DFT results

| compound | space group | case | method | remark | result |
|---|---|---|---|---|---|
| Ti4Co3 | P63/m | (0001) surface, 8.4 Å film | vdW-DF-cx | - | DOS within ~0.2 eV of EF 1.101 states/eV per atom |
| Mg3RhCu2In3 | P-62m, No. 189 | (10-10) surface, 13.1 Å film | BLYP | doubtful | DOS within ~0.2 eV of EF 0.373 states/eV per atom |
| RhCo4Ga5 | P4/mmm, No. 123 | (110) surface, 4.1 Å film | HSE06 | - | DOS within ~0.2 eV of EF 0.279 states/eV per atom; spin polarisation near the Fermi level 0.06 %; highest spin moment of any atom 1.782 Bohr magnetons |
| Sc3Te4 | C2/m, No. 12 | (001) surface, 6.3 Å film | PBEsol | - | DOS within ~0.2 eV of EF 0.654 states/eV per atom |